Relaxed structures from a DFT study of a Si vacancy near the interface of HfO2 on Si(001)

They can include metastable forms and reference structures, such as a clean host or a free molecule. Learned potentials proposed many of the starting structures, and made any amorphous part.

A periodic cell (H8Hf78O180Si207, charge -1, net moment 1 μB), relaxed in HSE06:
473
Lattice="10.8885 10.8885 0 -10.8885 10.8885 0 -0.3885 -0.5417 31.6355" pbc="T T T"
Si 5.24 10.358 0.054
O 1.403 9.408 0.204
O 1.365 20.223 0.201
O 1.269 4.174 0.315
O 1.262 15.066 0.281
Si -3.205 8.424 0.41
Si 0.21 10.508 0.433
Si -5.472 10.747 0.477
O 6.124 11.69 0.453
Si 0.106 21.254 0.467
Si 2.477 3.089 0.576
Si 2.451 13.967 0.564
Si 0.077 5.234 0.681
Si 2.454 8.263 0.72
Si 0.03 16.089 0.674
Si 2.437 19.111 0.734
Si -3.236 3.332 0.815
Si -4.97 4.991 0.75
Si -3.367 14.113 0.786
Si -4.842 16.025 0.805
Si 1.243 1.296 1.675
Si -1.506 9.498 1.721
Si 1.296 12.216 1.707
Si -1.62 20.116 1.734
Si 4.104 4.175 1.904
Si -4.142 6.831 1.916
Si -6.917 9.525 1.906
Si 4.054 9.475 1.886
Si -4.294 12.266 1.878
Si 6.798 12.343 1.851
Si 4.057 14.977 1.931
Si -3.789 17.861 1.873
Si -1.442 4.135 2.027
Si 1.223 6.782 1.986
Si -1.505 14.921 1.977
Si 1.192 17.635 2.008
Si 8.121 10.805 3.091
Si -2.822 10.891 3.135
Si -0.083 2.612 3.181
Si 5.465 8.085 3.179
Si -0.197 8.17 3.22
Si -8.312 10.919 3.194
Si 2.654 10.904 3.159
Si -0.089 13.494 3.183
Si -2.78 5.53 3.34
Si 2.675 5.454 3.272
Si -5.561 8.147 3.252
Si 5.313 13.524 3.271
Si -5.617 13.586 3.302
Si -2.784 16.35 3.348
Si 2.659 16.317 3.277
Si -0.191 19.039 3.27
Si 1.273 4.031 4.538
Si -4.171 9.533 4.543
Si 1.245 9.534 4.513
Si 6.73 9.527 4.529
Si 9.409 12.18 4.533
Si -4.193 4.069 4.574
Si -6.921 6.805 4.634
Si 4.026 6.824 4.589
Si -6.97 12.226 4.624
Si -1.469 12.193 4.565
Si 3.955 12.205 4.628
Si -4.188 14.941 4.611
Si 1.265 14.905 4.553
Si 1.226 20.406 4.557
Si -1.445 6.844 4.694
Si -1.429 17.665 4.7
Si -0.137 -0.035 5.935
Si -2.821 2.684 5.902
Si -0.067 5.406 5.931
Si -8.305 8.167 5.947
Si 2.605 8.163 5.899
Si 8.046 8.169 5.948
Si -0.116 10.848 5.928
Si 5.356 10.841 5.926
Si -5.554 10.862 5.923
Si -2.826 13.563 5.938
Si 2.582 2.708 5.97
Si -5.56 5.414 5.955
Si 5.332 5.42 5.957
Si -2.853 8.196 5.971
Si 2.596 13.577 5.959
Si -0.059 16.273 5.967
Si 1.21 1.338 7.29
Si -1.466 4.054 7.26
Si 3.959 4.066 7.318
Si -4.205 6.799 7.292
Si 1.271 6.782 7.293
Si 6.688 6.801 7.292
Si -6.919 9.505 7.283
Si -1.477 9.518 7.327
Si 3.966 9.501 7.272
Si 9.4 9.505 7.32
Si -4.199 12.213 7.303
Si 1.222 12.221 7.293
Si 6.695 12.223 7.285
Si -1.463 14.93 7.286
Si 3.959 14.944 7.317
Si 1.264 17.66 7.326
Si -0.135 2.703 8.649
Si -2.826 5.425 8.609
Si 5.3 8.132 8.646
Si -8.296 10.865 8.617
Si 2.599 10.858 8.619
Si -2.829 16.314 8.614
Si 2.603 5.422 8.687
Si -5.584 8.135 8.651
Si -0.123 8.125 8.656
Si -2.853 10.861 8.689
Si 8.034 10.863 8.676
Si -5.566 13.576 8.662
Si -0.128 13.58 8.66
Si 5.327 13.572 8.658
Si 2.611 16.303 8.698
Si -0.133 19.016 8.665
Si -1.49 1.354 10.01
Si 1.218 4.048 10.028
Si -4.189 4.084 9.969
Si -6.911 6.779 10.041
Si -1.49 6.755 10.012
Si 3.973 6.779 10.038
Si -9.639 9.504 9.983
Si -4.243 9.487 10.024
Si 1.252 9.501 9.984
Si 6.638 9.493 10.016
Si -6.964 12.212 10
Si -1.488 12.24 10.022
Si 3.928 12.209 10
Si 1.222 14.931 10.036
Si -4.19 14.973 9.973
Si -1.495 17.644 10.019
Si -0.101 -0.011 11.331
Si -2.84 2.748 11.341
Si -0.1 10.871 11.336
Si -2.841 13.638 11.346
Si 2.573 2.671 11.385
Si -5.547 5.392 11.374
Si -0.135 5.406 11.4
Si 5.336 5.392 11.374
Si -2.904 8.079 11.353
Si 2.592 8.148 11.364
Si 7.977 8.085 11.351
Si -8.297 8.15 11.361
Si -5.633 10.849 11.373
Si 5.257 10.849 11.376
Si 2.577 13.555 11.388
Si -0.136 16.295 11.401
Si -1.507 9.486 12.579
Si 9.38 9.491 12.575
Si -4.285 12.315 12.616
Si 6.607 12.315 12.615
Si 3.962 4.026 12.711
Si 1.267 6.766 12.717
Si 3.964 14.915 12.71
Si 1.266 17.658 12.716
Si 1.219 1.321 12.781
Si -1.498 4.057 12.784
Si -4.232 6.725 12.796
Si 6.652 6.728 12.795
Si -6.983 9.485 12.781
Si 3.906 9.485 12.782
Si 1.22 12.207 12.783
Si -1.499 14.948 12.788
Si -2.888 10.921 13.792
Si 8.005 10.924 13.794
Si -0.178 8.141 13.948
Si -0.181 19.033 13.946
Si 2.663 5.4 14.082
Si -5.649 8.076 14.124
Si 5.239 8.077 14.129
Si -5.602 13.577 14.123
Si 5.29 13.579 14.119
Si 2.662 16.29 14.078
Si -0.109 2.717 14.156
Si -2.871 5.363 14.196
Si -8.33 10.853 14.185
Si 2.559 10.852 14.185
Si -0.109 13.605 14.155
Si -2.874 16.255 14.197
Si -4.205 9.591 15.138
Si 6.688 9.593 15.137
Si -1.634 1.314 15.284
Si -1.638 12.201 15.277
Si -1.41 6.767 15.394
Si -9.76 9.418 15.418
Si 1.13 9.416 15.419
Si -1.412 17.66 15.395
Si 1.317 4.09 15.5
Si -6.918 12.192 15.549
Si 3.974 12.194 15.542
Si 1.315 14.982 15.497
Si -4.282 4.021 15.587
Si -6.954 6.713 15.609
Si 3.936 6.713 15.614
Si -4.284 14.91 15.589
Si -2.779 8.338 16.419
Si 8.111 8.343 16.425
Si -0.568 10.589 16.542
Si 1.995 7.606 16.631
Si 10.324 10.591 16.553
Si 1.996 18.497 16.628
Si 0.338 5.861 16.7
Si -5.337 10.869 16.737
Si 5.555 10.875 16.731
Si 0.337 16.753 16.701
Si -3.201 13.17 16.755
Si 7.689 13.174 16.757
Si 2.91 2.959 16.878
Si 2.911 13.85 16.867
Si 5.143 5.195 17.092
Si 5.143 16.084 17.085
O -1.716 9.479 17.186
O 9.176 9.482 17.195
O -3.908 7.653 17.321
O 6.979 7.659 17.325
O -4.245 11.989 17.295
O 6.643 11.995 17.296
O 4.029 4.013 17.549
O 4.031 14.9 17.546
O 4.995 9.906 17.946
H -2.502 13.704 17.948
O -0.311 0.415 18.016
H -2.504 2.823 17.95
H 2.194 8.031 18.033
O -5.894 9.9 17.956
O -0.321 11.308 18.002
H 2.201 18.923 18.029
O -0.036 5.415 18.205
O -0.038 16.311 18.207
O 2.334 2.321 18.268
O 2.332 13.21 18.253
O -5.167 5.754 18.511
O 5.724 5.755 18.517
Hf -4.93 7.999 19.018
Hf 5.965 8.003 19.027
Hf -1.688 10.231 19.288
Hf 9.21 10.229 19.304
Hf 0.978 1.397 19.45
O -3.196 8.981 19.405
O 7.708 8.973 19.407
Hf 0.972 12.292 19.431
O -9.235 10.3 19.539
O 1.654 10.303 19.51
O -6.998 7.895 19.572
O 3.893 7.898 19.561
Hf -7.231 10.001 19.707
Hf 3.659 10.004 19.688
O -0.335 2.835 19.776
O -0.341 13.73 19.757
Hf -0.794 4.854 19.948
O -2.325 6.147 19.855
O -2.837 11.775 19.88
O 8.061 11.775 19.884
O -6.585 11.953 19.931
O 4.299 11.959 19.936
O -2.329 17.036 19.856
O -4.948 13.902 20.047
O 5.947 13.901 20.043
Hf -0.795 15.749 19.951
Hf -6.977 14.06 20.214
Hf 3.914 14.071 20.2
O -0.811 8.753 20.298
O -0.797 19.64 20.317
Hf -4.08 4.959 20.448
Hf -4.082 15.845 20.449
O 2.451 4.561 20.482
O 2.46 15.466 20.477
O -2.405 3.772 20.635
O -5.428 9.732 20.623
O 5.476 9.737 20.6
O -2.408 14.662 20.629
O -4.393 7.121 20.724
O 6.5 7.129 20.738
O -0.425 11.272 20.746
O -0.424 0.383 20.773
Hf -4.675 11.783 20.776
Hf 6.218 11.802 20.77
O 4.785 5.064 21.047
O 2.062 12.883 21.034
O 4.791 15.953 21.043
O 2.06 1.975 21.061
Hf 3.302 6.622 21.125
Hf 3.315 17.511 21.137
Hf -2.537 7.848 21.172
Hf -2.526 18.741 21.178
Hf -1.703 2.012 21.368
Hf 0.825 9.58 21.447
Hf -1.709 12.898 21.356
O 0.307 5.269 21.537
Hf -10.059 9.586 21.481
O 0.318 16.182 21.531
O 1.48 7.644 21.557
O -7.97 10.079 21.63
O 2.913 10.076 21.602
O 1.497 18.544 21.587
O -3.307 9.893 21.889
O 7.613 9.873 21.894
O -3.603 12.824 22.18
O 7.302 12.813 22.187
O -6.888 13.78 22.242
O 4.011 13.784 22.225
Hf 1.629 3.811 22.285
O -6.489 7.67 22.324
O 4.39 7.676 22.299
Hf 1.634 14.714 22.268
O -1.786 6.357 22.425
O -1.772 17.249 22.427
O -4.015 4.954 22.491
O -0.255 13.729 22.522
O -4.013 15.825 22.491
O -0.257 2.812 22.559
O -5.685 11.371 22.641
O 5.218 11.366 22.618
Hf 5.679 9.112 22.731
Hf -7.734 11.759 22.748
Hf 3.172 11.77 22.699
O -0.735 8.737 22.845
Hf -5.219 9.116 22.762
O 2.996 5.447 22.921
O 3.013 16.328 22.932
O -0.724 19.638 22.87
Hf 0.124 6.76 22.994
Hf 0.135 17.666 23.007
O -3.503 7.964 23.242
O 1.024 10.655 23.22
Hf -5.91 15.433 23.212
Hf 4.996 15.42 23.223
O 7.391 7.96 23.254
O -9.84 10.659 23.261
O -1.68 11.657 23.367
O 9.183 11.652 23.451
O 2.007 13.152 23.644
O 2 2.264 23.68
Hf 8.582 9.745 23.741
Hf -2.3 9.765 23.704
Hf -3.079 6.001 24.035
Hf -3.076 16.898 24.021
Hf 0.175 1.485 24.103
O 0.824 5.036 24.06
Hf -4.163 12.386 24.083
Hf 0.174 12.392 24.053
Hf 6.767 12.375 24.11
O 0.839 15.947 24.055
O 1.591 7.716 24.319
O 6.623 10.35 24.403
O -4.254 10.367 24.42
O 3.256 10.622 24.411
O -4.968 14.137 24.402
O 5.97 14.132 24.365
O 1.616 18.617 24.355
O -5.185 5.989 24.525
O 5.72 5.993 24.493
O -7.621 10.635 24.495
O 4.95 8.558 24.721
O -0.995 6.637 24.839
O -5.948 8.589 24.761
O -0.986 17.554 24.852
Hf 2.565 5.991 24.952
Hf 2.595 16.874 24.95
O 3.635 4.251 25.063
O 3.647 15.124 25.097
Hf 1.56 9.592 25.187
O -2.369 15.311 25.212
O -2.374 4.415 25.266
Hf -9.267 9.575 25.279
O 0.21 13.77 25.507
O 0.219 2.857 25.564
O -5.796 12.223 25.602
O 5.073 12.225 25.552
O -2.097 9.609 25.689
O 8.772 9.602 25.744
O 0.668 11.321 25.75
O -2.936 12.416 25.735
Hf -0.393 4.807 25.796
O -3.272 7.046 25.84
Hf 4.707 10.267 25.825
O -10.192 11.292 25.804
O 7.923 12.379 25.83
Hf -0.403 15.706 25.769
Hf -6.145 10.274 25.895
O -3.268 17.914 25.867
Hf 5.644 7.244 26.08
Hf -5.24 7.259 26.113
Hf -6.517 13.909 26.382
Hf 4.338 13.86 26.417
O -7.255 6.818 26.501
O 3.669 6.779 26.465
O 1.387 16.542 26.543
O 1.394 5.688 26.559
Hf -1.504 7.768 26.557
O 0.256 8.769 26.648
Hf -1.511 18.66 26.604
O 2.949 9.503 26.66
O 0.311 19.606 26.723
O -7.861 9.485 26.787
Hf -3.11 14.178 26.85
Hf -3.1 3.272 26.92
O 5.913 15.016 26.916
O -4.961 15.089 26.896
O 6.058 9.149 27.028
O -4.699 9.194 27.044
O 2.515 2.705 27.348
Hf -2.946 10.764 27.265
Hf 0.418 12.721 27.324
O 2.462 13.573 27.342
O -1.127 14.279 27.34
Hf 0.477 1.827 27.385
O -1.109 3.397 27.399
Hf 7.995 10.743 27.38
O -1.009 6.005 27.524
O -1.012 16.876 27.53
O -1.152 11.399 27.839
O -1.089 0.509 27.91
O 4.419 11.184 27.87
O -6.418 11.198 27.958
O -3.839 12.59 27.986
O -4.8 6.721 28.134
O 7.041 12.56 28.107
Hf 2.305 17.514 28.123
Hf 2.412 6.717 28.157
O 6.205 6.719 28.249
O -2.062 8.886 28.205
O 8.918 8.912 28.241
O 1.317 11.119 28.482
O -9.465 11.101 28.566
O 3.711 5.273 28.711
Hf -0.202 9.735 28.703
Hf 2.928 9.939 28.678
O -3.058 15.182 28.748
O 3.649 16.134 28.691
Hf -0.082 20.608 28.731
O -3.094 4.322 28.754
O 3.99 8.181 28.825
Hf -7.777 9.907 28.806
O -6.151 13.834 28.797
O 4.683 13.787 28.779
Hf -5.063 4.863 28.893
O 1.45 8.478 28.947
Hf -5.046 15.719 28.924
Hf -0.741 4.657 29.048
O -9.251 8.434 28.979
Hf -0.815 15.486 29.036
O 0.55 2.988 29.104
Hf 5.932 8.493 29.093
O 6.804 10.364 29.134
O 0.494 13.834 29.089
Hf 2.518 3.623 29.174
O 1.242 5.382 29.193
Hf -4.5 8.479 29.188
O -3.96 10.451 29.166
Hf 2.472 14.467 29.173
O 1.183 16.217 29.18
O -6.48 8.485 29.287
Hf -5.27 12.036 29.289
Hf 5.527 11.97 29.28
O 4.108 10.507 30.348
O -3.37 7.4 30.518
O 10.213 10.16 30.566
O -0.67 10.252 30.558
O -6.403 10.896 30.704
O -5.489 4.836 30.818
O -8.089 13.326 30.753
O 2.788 13.268 30.751
O -5.368 15.806 30.848
O -1.052 5.116 30.945
H -3.568 13.209 30.943
O -1.086 15.99 30.933
H 7.503 13.277 31.01
O 5.739 8.611 31.085
H 2.678 7.057 31.169
H 2.701 17.899 31.209
O -4.746 9.061 31.623

A periodic cell (H8Hf78O180Si207, charge -2), relaxed in HSE06:
473
Lattice="10.8885 10.8885 0 -10.8885 10.8885 0 -0.3885 -0.5417 31.6355" pbc="T T T"
Si 5.229 10.365 0.063
O 1.392 9.404 0.203
O 1.41 20.269 0.175
O 1.274 4.189 0.287
O 1.251 15.069 0.289
Si -3.213 8.415 0.409
Si 0.205 10.508 0.439
O 6.115 11.702 0.444
Si -5.494 10.725 0.473
Si 0.149 21.303 0.495
Si 2.472 3.094 0.583
Si 2.441 13.972 0.572
Si 0.079 5.238 0.678
Si 2.451 8.266 0.724
Si 0.014 16.091 0.682
Si 2.43 19.119 0.725
Si -3.241 3.332 0.818
Si -4.975 4.99 0.755
Si -3.399 14.089 0.773
Si -4.891 15.975 0.823
Si -1.597 20.152 1.626
Si 1.265 1.321 1.668
Si -1.515 9.494 1.72
Si 1.29 12.215 1.713
Si -3.826 17.814 1.794
Si 4.084 4.153 1.903
Si -4.146 6.829 1.921
Si -6.926 9.514 1.917
Si 4.057 9.465 1.896
Si -4.312 12.247 1.872
Si 6.806 12.335 1.851
Si 4.051 14.981 1.937
Si -1.438 4.133 2.022
Si 1.224 6.78 1.99
Si -1.534 14.914 1.962
Si 1.169 17.655 2.002
Si 8.165 10.793 3.052
Si -2.833 10.884 3.133
Si -0.08 2.611 3.18
Si 5.473 8.04 3.156
Si -0.2 8.168 3.217
Si -8.319 10.921 3.196
Si 2.653 10.899 3.159
Si -0.107 13.498 3.173
Si -0.223 19.086 3.224
Si -2.778 5.527 3.337
Si 2.675 5.45 3.275
Si -5.563 8.143 3.259
Si 5.315 13.522 3.265
Si -5.626 13.574 3.302
Si -2.836 16.346 3.311
Si 2.644 16.331 3.267
Si 1.269 4.032 4.537
Si -4.175 9.529 4.549
Si 1.24 9.532 4.513
Si 6.744 9.514 4.479
Si 9.395 12.182 4.522
Si 1.253 14.909 4.541
Si 1.212 20.395 4.543
Si -4.195 4.068 4.573
Si -6.931 6.805 4.636
Si 4.02 6.831 4.587
Si -6.974 12.218 4.628
Si -1.48 12.192 4.561
Si 3.955 12.203 4.623
Si -4.186 14.93 4.605
Si -1.45 17.671 4.642
Si -1.446 6.842 4.694
Si -2.819 2.688 5.9
Si -0.07 5.404 5.933
Si 5.327 5.415 5.945
Si -8.313 8.172 5.944
Si 2.595 8.156 5.899
Si 8.043 8.164 5.92
Si -0.123 10.848 5.924
Si 5.369 10.825 5.895
Si -5.558 10.858 5.929
Si 10.745 10.854 5.92
Si -2.836 13.555 5.942
Si 2.589 13.579 5.946
Si -0.081 16.288 5.935
Si 2.578 2.705 5.969
Si -5.565 5.412 5.95
Si -2.855 8.192 5.974
Si 1.201 1.334 7.283
Si -1.472 4.057 7.263
Si 3.956 4.066 7.313
Si -4.21 6.795 7.293
Si 1.262 6.783 7.297
Si 6.685 6.8 7.275
Si -6.923 9.499 7.285
Si -1.48 9.517 7.328
Si 3.968 9.5 7.255
Si 9.394 9.499 7.3
Si -4.202 12.205 7.309
Si 1.218 12.222 7.285
Si 6.691 12.216 7.269
Si -1.467 14.934 7.271
Si 3.952 14.941 7.31
Si 1.252 17.657 7.309
Si -0.138 2.701 8.645
Si -2.83 5.426 8.613
Si 5.299 8.129 8.634
Si -8.302 10.865 8.614
Si 2.6 10.856 8.607
Si -0.132 13.584 8.649
Si 5.324 13.565 8.646
Si -2.834 16.315 8.603
Si 2.6 5.42 8.684
Si -5.586 8.133 8.653
Si -0.13 8.124 8.66
Si -2.857 10.856 8.693
Si 8.031 10.858 8.663
Si -5.572 13.575 8.659
Si 2.601 16.303 8.687
Si -0.14 19.015 8.653
Si -1.495 1.35 10.003
Si 1.215 4.046 10.025
Si -4.195 4.08 9.964
Si -6.919 6.775 10.036
Si -1.497 6.757 10.017
Si 3.971 6.78 10.031
Si -9.645 9.5 9.976
Si -4.246 9.483 10.029
Si 1.252 9.502 9.978
Si 6.636 9.491 10.006
Si -6.969 12.21 9.998
Si -1.489 12.242 10.015
Si 3.925 12.207 9.993
Si 1.218 14.929 10.03
Si -4.192 14.974 9.966
Si -1.499 17.643 10.011
Si -0.106 -0.014 11.326
Si -2.844 2.745 11.336
Si 7.974 8.084 11.345
Si -0.102 10.873 11.331
Si -2.844 13.639 11.341
Si 2.57 2.67 11.384
Si -5.553 5.389 11.37
Si -0.138 5.405 11.398
Si 5.334 5.392 11.369
Si -8.302 8.148 11.357
Si -2.909 8.078 11.361
Si 2.591 8.148 11.358
Si -5.636 10.848 11.372
Si 5.256 10.846 11.369
Si 2.575 13.554 11.383
Si -0.14 16.294 11.395
Si -1.508 9.488 12.579
Si 9.376 9.488 12.572
Si -4.287 12.314 12.613
Si 6.604 12.312 12.612
Si 3.96 4.026 12.708
Si 1.265 6.767 12.713
Si 3.96 14.913 12.708
Si 1.262 17.656 12.712
Si 1.215 1.319 12.779
Si -1.502 4.055 12.781
Si -4.238 6.721 12.796
Si 6.65 6.727 12.791
Si -6.987 9.483 12.778
Si 3.905 9.484 12.778
Si 1.218 12.207 12.78
Si -1.501 14.947 12.784
Si -2.889 10.922 13.792
Si 8.003 10.922 13.793
Si -0.179 8.142 13.947
Si -0.184 19.031 13.945
Si 2.662 5.4 14.079
Si -5.654 8.074 14.124
Si 5.238 8.076 14.126
Si -5.603 13.577 14.121
Si 5.288 13.577 14.117
Si 2.658 16.289 14.076
Si -0.112 2.716 14.155
Si -2.875 5.361 14.194
Si -8.333 10.851 14.183
Si 2.558 10.851 14.182
Si -0.111 13.605 14.153
Si -2.876 16.254 14.194
Si -4.207 9.59 15.137
Si 6.686 9.591 15.138
Si -1.636 1.311 15.284
Si -1.639 12.201 15.278
Si -1.412 6.767 15.392
Si -9.763 9.416 15.418
Si 1.129 9.416 15.419
Si -1.415 17.658 15.395
Si 1.315 4.089 15.498
Si -6.919 12.19 15.547
Si 3.972 12.193 15.542
Si 1.313 14.981 15.498
Si -4.285 4.02 15.586
Si -6.958 6.711 15.61
Si 3.935 6.712 15.613
Si -4.286 14.91 15.589
Si -2.779 8.338 16.419
Si 8.11 8.342 16.426
Si -0.568 10.589 16.544
Si 1.994 7.605 16.63
Si 10.323 10.59 16.555
Si 1.992 18.495 16.63
Si 0.337 5.86 16.699
Si -5.337 10.869 16.737
Si 5.554 10.873 16.731
Si 0.334 16.751 16.704
Si -3.202 13.171 16.755
Si 7.687 13.173 16.756
Si 2.909 2.958 16.877
Si 2.91 13.849 16.867
Si 5.141 5.195 17.093
Si 5.141 16.082 17.086
O -1.716 9.479 17.189
O 9.175 9.48 17.198
O -3.906 7.653 17.324
O 6.98 7.658 17.329
O -4.246 11.989 17.296
O 6.641 11.994 17.297
O 4.028 4.011 17.549
O 4.029 14.898 17.549
O 4.995 9.905 17.949
H -2.505 13.704 17.95
O -0.31 0.412 18.018
H -2.505 2.821 17.95
H 2.195 8.028 18.033
O -5.893 9.9 17.959
O -0.32 11.307 18.005
H 2.198 18.923 18.031
O -0.037 5.416 18.205
O -0.041 16.31 18.211
O 2.329 2.317 18.263
O 2.328 13.208 18.251
O -5.168 5.755 18.511
O 5.721 5.755 18.52
Hf -4.93 8 19.018
Hf 5.966 8.001 19.03
Hf -1.687 10.233 19.292
Hf 9.212 10.227 19.308
O -3.196 8.983 19.407
O 7.71 8.971 19.412
Hf 0.973 12.292 19.434
Hf 0.98 1.398 19.451
O -9.233 10.301 19.545
O 1.656 10.304 19.515
O -6.997 7.897 19.577
O 3.895 7.899 19.567
Hf -7.228 10.004 19.712
Hf 3.662 10.005 19.692
O -0.334 2.837 19.776
O -0.34 13.73 19.761
Hf -0.792 4.856 19.949
O -2.323 6.148 19.859
O -2.835 11.777 19.886
O 8.062 11.773 19.884
O -6.58 11.955 19.933
O 4.301 11.961 19.937
O -2.328 17.034 19.864
O 5.948 13.902 20.047
Hf -0.793 15.749 19.958
O -4.944 13.903 20.058
Hf -6.973 14.061 20.226
Hf 3.915 14.073 20.206
O -0.811 8.755 20.304
O -0.797 19.641 20.327
Hf -4.079 4.961 20.45
O 2.455 4.563 20.487
O 2.461 15.468 20.483
Hf -4.079 15.845 20.459
O -2.404 3.773 20.634
O -5.426 9.734 20.628
O 5.478 9.739 20.604
O -2.404 14.662 20.641
O -4.392 7.121 20.722
O 6.501 7.127 20.742
O -0.423 0.384 20.774
O -0.422 11.273 20.75
Hf -4.671 11.782 20.784
Hf 6.219 11.803 20.773
O 2.064 12.885 21.036
O 4.792 15.955 21.046
O 2.062 1.978 21.062
O 4.788 5.065 21.056
Hf 3.306 6.623 21.133
Hf 3.319 17.515 21.145
Hf -2.539 7.851 21.176
Hf -2.528 18.742 21.186
Hf -1.701 2.013 21.367
Hf -1.706 12.897 21.365
O 0.309 5.271 21.539
Hf -10.055 9.589 21.487
Hf 0.827 9.582 21.453
O 0.32 16.185 21.538
O 1.483 7.646 21.56
O -7.964 10.079 21.634
O 2.917 10.078 21.605
O 1.5 18.546 21.594
O -3.304 9.897 21.893
O 7.617 9.872 21.9
O -3.599 12.821 22.19
O 7.307 12.812 22.187
O 4.013 13.787 22.229
Hf 1.63 3.813 22.29
O -6.483 7.672 22.332
O 4.393 7.679 22.306
O -6.889 13.782 22.25
Hf 1.637 14.717 22.275
O -1.782 6.363 22.429
O -1.769 17.255 22.436
O -4.011 4.963 22.49
O -0.25 13.731 22.527
O -4.01 15.83 22.5
O -0.258 2.814 22.559
O -5.687 11.372 22.648
O 5.221 11.369 22.62
Hf 5.68 9.116 22.741
Hf 3.175 11.771 22.705
Hf -5.218 9.123 22.774
Hf -7.738 11.757 22.761
O 2.998 5.448 22.927
O -0.728 8.742 22.853
O 3.017 16.328 22.939
O -0.715 19.644 22.884
Hf 0.127 6.763 22.999
Hf 0.14 17.669 23.018
O -3.501 7.967 23.242
O 1.033 10.661 23.222
Hf -5.908 15.436 23.224
Hf 5.001 15.422 23.229
O 7.392 7.962 23.26
O -9.832 10.673 23.253
O -1.671 11.657 23.372
O 9.182 11.652 23.458
O 2.012 13.156 23.649
O 1.999 2.271 23.684
Hf -2.297 9.768 23.711
Hf 8.584 9.744 23.752
Hf -3.075 6.004 24.04
Hf -3.072 16.9 24.034
Hf 0.175 1.487 24.107
O 0.824 5.037 24.063
Hf -4.163 12.386 24.095
Hf 0.18 12.396 24.061
Hf 6.775 12.378 24.114
O 0.841 15.949 24.063
O 1.596 7.718 24.321
O -4.247 10.367 24.42
O 6.624 10.352 24.408
O 3.264 10.624 24.413
O -4.966 14.137 24.405
O 5.987 14.136 24.354
O 1.624 18.617 24.361
O -5.181 5.993 24.53
O 5.725 5.995 24.503
O -7.621 10.641 24.506
O 4.955 8.559 24.73
O -0.992 6.64 24.842
O -5.947 8.597 24.77
O -0.984 17.557 24.86
Hf 2.567 5.99 24.96
Hf 2.599 16.872 24.962
O 3.639 4.254 25.077
O 3.656 15.123 25.109
Hf 1.565 9.593 25.192
O -2.367 15.313 25.222
O -2.374 4.419 25.27
Hf -9.266 9.571 25.3
O 0.214 13.774 25.514
O 0.22 2.859 25.566
O -5.794 12.225 25.619
O 5.075 12.233 25.555
O -2.095 9.613 25.695
O -2.936 12.417 25.743
Hf -0.393 4.808 25.802
O -3.268 7.054 25.84
O 8.77 9.606 25.753
Hf 4.713 10.271 25.833
O -10.197 11.292 25.803
O 0.674 11.324 25.754
O 7.924 12.38 25.836
Hf -0.401 15.711 25.78
Hf -6.154 10.277 25.916
O -3.264 17.92 25.875
Hf 5.647 7.246 26.093
Hf -5.236 7.263 26.119
Hf -6.518 13.909 26.404
Hf 4.336 13.856 26.437
O -7.249 6.823 26.505
O 3.668 6.785 26.468
O 1.393 5.69 26.563
Hf -1.499 7.772 26.562
O 0.261 8.771 26.644
O 1.392 16.549 26.554
Hf -1.505 18.668 26.618
O 2.953 9.511 26.661
O 0.314 19.603 26.719
O -7.865 9.492 26.802
Hf -3.099 3.271 26.927
Hf -3.11 14.179 26.863
O 5.915 15.013 26.921
O -4.958 15.09 26.902
O 6.06 9.15 27.035
O -4.698 9.195 27.052
Hf -2.946 10.761 27.276
Hf 0.419 12.724 27.332
O -1.125 14.282 27.345
Hf 0.479 1.828 27.39
O 2.51 2.706 27.356
O -1.108 3.402 27.4
Hf 7.998 10.747 27.392
O 2.461 13.575 27.352
O -1.009 6.009 27.528
O -1.012 16.879 27.536
O -1.151 11.403 27.845
O -1.089 0.515 27.918
O 4.423 11.189 27.876
O -6.415 11.19 27.974
O -3.84 12.584 27.995
O -4.791 6.719 28.134
O 7.042 12.561 28.115
Hf 2.319 17.527 28.137
Hf 2.414 6.717 28.164
O -2.054 8.892 28.208
O 6.204 6.716 28.262
O 8.925 8.919 28.255
O 1.319 11.123 28.487
O -9.461 11.108 28.561
O 3.71 5.267 28.705
Hf -0.199 9.739 28.714
Hf 2.931 9.942 28.683
O 3.655 16.134 28.693
O -3.091 4.322 28.758
O 3.99 8.183 28.825
Hf -7.777 9.916 28.842
O -6.154 13.824 28.782
O 4.685 13.786 28.787
O -3.058 15.178 28.755
Hf -0.083 20.624 28.767
Hf -5.06 4.863 28.901
O 1.45 8.481 28.948
Hf -5.05 15.714 28.941
O -9.258 8.444 28.985
Hf -0.812 15.491 29.045
O 0.546 2.99 29.106
Hf -0.74 4.66 29.055
Hf 5.934 8.491 29.106
O 6.804 10.364 29.141
O 0.495 13.839 29.095
Hf 2.514 3.621 29.189
O 1.241 5.385 29.197
Hf -4.518 8.474 29.2
O -3.965 10.445 29.176
Hf 2.47 14.474 29.184
O 1.189 16.225 29.184
O -6.503 8.45 29.263
Hf -5.265 12.037 29.308
Hf 5.53 11.969 29.298
O 4.098 10.514 30.351
O -3.375 7.392 30.514
O 10.252 10.219 30.582
O -0.673 10.258 30.561
O -6.435 10.856 30.686
O -5.489 4.842 30.822
O -8.089 13.316 30.754
O 2.782 13.277 30.758
O -1.057 5.128 30.945
H -3.611 13.16 30.926
O -5.406 15.755 30.85
O -1.086 15.992 30.931
H 7.488 13.283 31.007
O 5.719 8.617 31.083
H 2.67 7.061 31.169
H 2.705 17.902 31.207
O -4.767 9.041 31.604
